{"compound": "glassy InGaZnO₄", "system": "In atom (bonded to 5 O at 2.05 to 2.25 Å), defect-free, quenched sample 5", "method": "r²SCAN with semicore states", "remark": "such values missed their lab check, which had only other elements; a learned potential made the glass", "QCC C_Q for In-115 [MHz]": -181}
{"compound": "GaN", "space_group": "P63mc", "system": "Mn on Ga's site at the threading mixed (a+c) dislocation, Burgers vector 1/3⟨11-23⟩, line along [0001], glide plane (1-100), lowest core structure found, one defect per 10.4 Å of line", "method": "HSE06 on r²SCAN geometries", "remark": "not checked against measurements", "ε(0/-1) − E_VBM in the bulk [eV]": 1.62}
{"compound": "SnF₄(001)", "system": "reaction Sn(hfac)3* + F* → Sn vacancy + SnF(hfac)3(g) at a top Sn atom (originally bonded to 6 F), 1.65 nm² cell", "method": "ωB97M-V//r²SCAN+rVV10", "remark": "not checked against measurements; a state may be metastable; crowded by its periodic images", "desorption energy of the volatile etch product [eV]": 2.45}
{"compound": "amorphous In-Ga-Zn-O (In:Ga:Zn = 2:2:1)", "system": "Ga atom (bonded to 4 O; 2.87 Å from the defect) at interstitial H (charge +1; as a hydroxyl; nearest metals Ga at 2.4 Å, In at 2.5 Å, Zn at 2.8 Å, Ga at 2.9 Å and In at 3.4 Å)", "method": "r2SCAN", "remark": "not checked against measurements; a learned potential made the glass; without the cell's charged background, about 0.2 eV higher per unit of positive charge; with the core hole its sign may differ", "initial-state chemical shift of the Ga 1s binding energy from its mean in the defect-free film [eV]": 0.10, "initial-state chemical shift of the Ga 1s XPS binding energy from the same atom's defect-free value [eV]": 0.00}
{"compound": "tetragonal dititanium nitride", "space_group": "P4₂/mnm", "system": "tin diffusion by exchange with a vacancy, on Ti's site, paired with a vacancy of Ti, rich limits set by the pure elements or spontaneous vacancies, ignoring other compounds", "method": "r2SCAN", "remark": "this method missed its lab check; diffusion in real samples may be far faster", "activation energy of diffusion with equilibrium vacancies, Ti-rich [eV]": 4.81, "activation energy of diffusion with equilibrium vacancies, N-rich [eV]": 2.60}
{"compound": "surface reaction NH₂_ads → NH_ads + H_ads on single-crystal Rh(111)", "method": "optB88-vdW//rev-vdW-DF2", "remark": "not checked against measurements", "reaction energy for separately adsorbed reactants and products [eV]": -0.22}
{"compound": "the aqueous equilibrium [Ni(CH2N5)(H2O)5]⁺ + CH2N5⁻ ⇌ [Ni(CH2N5)2(H2O)4] + H2O", "system": "ligand, in any protonation state: 5-aminotetrazolate", "method": "LC-ωPBE-D3(BJ)/SMD//B3LYP-D4 with no outer waters", "remark": "the same calculation in ωB97M-V/SMD missed its lab check; the method's mean absolute error on like measurements is 8.8 log units", "log stability constant (log₁₀ K) at 25 °C": 6.7}
{"compound": "the reaction Ir(MeCp)(chd)* → Ir(cyclo[CH2CHCHCHCHCH])(MeCp)* + H* on Ir(111)", "system": "chd: 1,3-cyclohexadiene", "method": "optB88-vdW//rev-vdW-DF2", "remark": "the same calculation in rev-vdW-DF2 missed its lab check", "intrinsic activation energy of the surface step, from the adsorbed reactant [eV]": 0.49, "E_TS − E(gas-phase reactant) [eV]": -0.78}